{"compound": "orthorhombic InAlPSb", "space_group": "#26", "method": "PET-OMat-S (machine-learned potential)", "formation energy [eV/atom]": -0.21}
{"compound": "hexagonal molybdenum gallium boride MoGaB4", "space_group": "#191", "method": "WC", "remark": "doubtful: it includes the strain energy of another functional's geometry", "formation energy [eV/atom]": -0.01}
{"compound": "orthorhombic Sc-Ir-Ni compound Sc3Ir2Ni", "space_group": "#65", "method": "DFT-HSE06", "remark": "doubtful: it includes the strain energy of another functional's geometry", "formation energy [eV/atom]": -0.99}
{"compound": "B2 CoAl", "space_group": "Pm-3m", "system": "+3% shear strain between [001] and [110]", "method": "DFT-r2SCAN", "mean distance to the nearest neighbour [Å]": 2.410, "shortest distance from Al to its first shell of neighbours [Å]": 2.410, "longest distance from Al to its first shell of neighbours [Å]": 2.480}
{"compound": "orthorhombic In4GaAsBi4", "space_group": "#44", "method": "PET-OMat-S (machine-learned potential)", "shear modulus (Hill average) [GPa]": 15.55, "Young's modulus (Hill average) [GPa]": 40.36, "Poisson's ratio (Hill average)": 0.298, "longitudinal speed of sound in a polycrystal [km/s]": 2.881, "transverse speed of sound in a polycrystal [km/s]": 1.546, "elastic Debye temperature [K]": 154.6}
{"compound": "monoclinic Y-Cu-In compound YCuIn", "space_group": "#12", "method": "MACE-MPA-0 (machine-learned potential)", "lowest optical phonon at the zone centre (negative if imaginary) [cm⁻¹]": 82.74}
{"compound": "wurtzite BP", "space_group": "P63mc", "system": "-2.4% uniaxial strain along [0001]", "measured": "unstrained BP (F-43m): band gap = 2.0 eV (298 K)", "method": "GW (G₀W₀@r2SCAN)", "calculated band gap [eV]": 1.81}
{"compound": "rhombohedral Co-Ni-Cu compound CoNi2Cu", "space_group": "#166", "method": "DFT-HSE06", "calculated band gap [eV]": 0.00}